Compound; System; Theory; Remark; Result
β-Si3N4(0001) with 6.0 OH/nm² and 6.0 NH/nm²; bis(cyclopentadienyl)ruthenium adsorbed, simulation cell cross-section 1.50 nm²; transition-state theory on optB88-vdW//r2SCAN+rVV10; "not checked against measurements; the slab has a lower form"; "Arrhenius activation energy of molecular desorption at 250 °C 0.64 eV; log10 k_des (k_des in s⁻¹) for desorption of the intact molecule at 150 °C 9.1; log10 k_des (k_des in s⁻¹) for desorption of the intact molecule at 250 °C 10.6; log10 k_des (k_des in s⁻¹) for desorption of the intact molecule at 350 °C 11.5; log10 k_des (k_des in s⁻¹) for desorption of the intact molecule at 450 °C 12.2"
SiOCH model surface of methylated a-SiO2 (2.8 Si-CH3/nm², 1.4 OH/nm²); "bis(ethylcyclopentadienyl)ruthenium adsorbed on a full inhibitor layer of 1,3-dimethylimidazol-2-ylidene (bound by IMe + H* → C5H9N2*; 0.7 per nm²), simulation cell cross-section 1.45 nm²"; transition-state theory on HSE06-D3(BJ)//r2SCAN+rVV10; "not checked against measurements; one patch of a glass that a learned potential made; the slab may have a lower form; with estimated vibrations"; "Arrhenius activation energy of molecular desorption at 250 °C 0.87 eV; log10 k_des (k_des in s⁻¹) for desorption of the intact molecule at 150 °C 7.8; log10 k_des (k_des in s⁻¹) for desorption of the intact molecule at 250 °C 9.8; log10 k_des (k_des in s⁻¹) for desorption of the intact molecule at 350 °C 11.2"
amorphous Al2O3 with 7.2 OH per nm²; "bis(tert-butylimido)bis(dimethylamido)molybdenum adsorbed on a full inhibitor layer of ethanol (bound by EtOH + OH* → C2H5O* + H2O; 5.4 per nm²), less one molecule per cell,, 1.11 nm² cell"; transition-state theory on optB88-vdW//r2SCAN+rVV10; "not checked against measurements; crowded by its periodic images; one patch of a glass that a learned potential made; the slab has a lower form; with estimated vibrations"; "Arrhenius activation energy of molecular desorption at 250 °C 1.27 eV; log10 k_des (k_des in s⁻¹) for desorption of the intact molecule at 150 °C 4.6; log10 k_des (k_des in s⁻¹) for desorption of the intact molecule at 250 °C 7.5; log10 k_des (k_des in s⁻¹) for desorption of the intact molecule at 350 °C 9.4"
clean TiN (100) facet; "MoCl5 adsorbed on a full inhibitor layer of butyltrihydroxysilane (bound by Si(nBu)(OH)3 → SiC4H11O3* + ½ H2; 5.6 per nm²), simulation cell cross-section 1.78 nm²"; transition-state theory on r2SCAN+rVV10; "not checked against measurements; the adsorbed precursor is ionized, so this holds only at about one per cell; with estimated vibrations"; "Arrhenius activation energy of molecular desorption at 400 °C 0.80 eV; log₁₀ of the Arrhenius prefactor for desorption of the intact molecule, in s⁻¹, at 400 °C 16.8; log10 k_des (k_des in s⁻¹) for desorption of the intact molecule at 250 °C 9.1; log10 k_des (k_des in s⁻¹) for desorption of the intact molecule at 400 °C 10.8; log10 k_des (k_des in s⁻¹) for desorption of the intact molecule at 550 °C 11.9"
a-TiO2 with a surface OH coverage of 4.1 per nm²; aniline adsorbed, simulation cell cross-section 1.46 nm²; transition-state theory on HSE06-D3(BJ)//r2SCAN+rVV10; "not checked against measurements; one patch of a glass that a learned potential made"; "Arrhenius activation energy of molecular desorption at 250 °C 1.32 eV; log10 k_des (k_des in s⁻¹) for desorption of the intact molecule at 150 °C 2.2; log10 k_des (k_des in s⁻¹) for desorption of the intact molecule at 250 °C 5.2; log10 k_des (k_des in s⁻¹) for desorption of the intact molecule at 350 °C 7.2; log10 k_des (k_des in s⁻¹) for desorption of the intact molecule at 450 °C 8.7"
bare Cu(111); "bis(ethylcyclopentadienyl)ruthenium adsorbed on a full inhibitor layer of HCOOH (bound by HCOOH → CHO2* + ½ H2; 6.7 per nm²), less one molecule per cell,, 1.48 nm² cell"; transition-state theory on optB88-vdW//r2SCAN+rVV10; "not checked against measurements; with estimated vibrations"; "Arrhenius activation energy of molecular desorption at 250 °C 1.04 eV; log10 k_des (k_des in s⁻¹) for desorption of the intact molecule at 150 °C 5.9; log10 k_des (k_des in s⁻¹) for desorption of the intact molecule at 250 °C 8.2; log10 k_des (k_des in s⁻¹) for desorption of the intact molecule at 350 °C 9.8"
clean W(110); "bis(ethylbenzene)molybdenum adsorbed on a full inhibitor layer of pyridine (bound by pyridine → C5H4N* + ½ H2; 4.7 per nm²), less one molecule per cell,, simulation cell cross-section 1.48 nm²"; transition-state theory on r2SCAN+rVV10; "not checked against measurements; a structure isn't fully relaxed; with estimated vibrations"; "Arrhenius activation energy of molecular desorption at 250 °C 1.27 eV; log₁₀ of the Arrhenius prefactor for desorption of the intact molecule, in s⁻¹, at 250 °C 18.4; log10 k_des (k_des in s⁻¹) for desorption of the intact molecule at 150 °C 3.3; log10 k_des (k_des in s⁻¹) for desorption of the intact molecule at 250 °C 6.2; log10 k_des (k_des in s⁻¹) for desorption of the intact molecule at 350 °C 8.2"
bare Mo(110); diethylzinc adsorbed, 1.12 nm² cell; transition-state theory on rev-vdW-DF2//r2SCAN+rVV10; this method missed its lab check on desorption; "Arrhenius activation energy of molecular desorption at 250 °C 1.64 eV; log10 k_des (k_des in s⁻¹) for desorption of the intact molecule at 150 °C -2.4; log10 k_des (k_des in s⁻¹) for desorption of the intact molecule at 250 °C 1.4; log10 k_des (k_des in s⁻¹) for desorption of the intact molecule at 350 °C 3.9; log10 k_des (k_des in s⁻¹) for desorption of the intact molecule at 450 °C 5.7"
a-Ta2O5 with a surface OH coverage of 4.7 per nm²; "MoO2Cl2 adsorbed on a full inhibitor layer of butanethiol (bound by BuSH + OH* → C4H9S* + H2O; 3.1 per nm²), simulation cell cross-section 1.27 nm²"; transition-state theory on optB88-vdW//r2SCAN+rVV10; "not checked against measurements; one patch of a glass that a learned potential made; the slab has a lower form; with estimated vibrations"; "Arrhenius activation energy of molecular desorption at 400 °C 0.90 eV; log10 k_des (k_des in s⁻¹) for desorption of the intact molecule at 250 °C 10.1; log10 k_des (k_des in s⁻¹) for desorption of the intact molecule at 400 °C 12.1"
bare Ru(0001); "tricarbonyl(1,3-cyclohexadiene)ruthenium adsorbed on a full inhibitor layer of aniline (bound by aniline → C6H6N* + ½ H2; 1.9 per nm²), 1.57 nm² cell"; transition-state theory on rev-vdW-DF2//r2SCAN+rVV10; "not checked against measurements; with estimated vibrations"; "Arrhenius activation energy of molecular desorption at 250 °C 0.62 eV; log10 k_des (k_des in s⁻¹) for desorption of the intact molecule at 150 °C 10.6; log10 k_des (k_des in s⁻¹) for desorption of the intact molecule at 250 °C 12.1; log10 k_des (k_des in s⁻¹) for desorption of the intact molecule at 350 °C 13.0"
a-HfO2 with a surface OH coverage of 6.7 per nm²; "(cyclopentadienyl)tris(dimethylamido)hafnium adsorbed on a full inhibitor layer of pivalic acid (bound by tBuCOOH + OH* → C5H9O2* + H2O; 3.3 per nm²), less one molecule per cell,, simulation cell cross-section 1.19 nm²"; transition-state theory on optB88-vdW//r2SCAN+rVV10; "not checked against measurements; one patch of a glass that a learned potential made; with estimated vibrations"; "Arrhenius activation energy of molecular desorption at 250 °C 1.29 eV; log10 k_des (k_des in s⁻¹) for desorption of the intact molecule at 150 °C 3.7; log10 k_des (k_des in s⁻¹) for desorption of the intact molecule at 250 °C 6.6; log10 k_des (k_des in s⁻¹) for desorption of the intact molecule at 350 °C 8.6"
bare (100)-oriented Si surface reconstructed into a p(2×2) pattern of tilted dimers; BCl3 adsorbed, simulation cell cross-section 1.18 nm²; transition-state theory on optB88-vdW//r2SCAN+rVV10; not checked against measurements; "Arrhenius activation energy of molecular desorption at 250 °C 1.01 eV; log10 k_des (k_des in s⁻¹) for desorption of the intact molecule at 150 °C 4.3; log10 k_des (k_des in s⁻¹) for desorption of the intact molecule at 250 °C 6.7; log10 k_des (k_des in s⁻¹) for desorption of the intact molecule at 350 °C 8.2; log10 k_des (k_des in s⁻¹) for desorption of the intact molecule at 450 °C 9.3"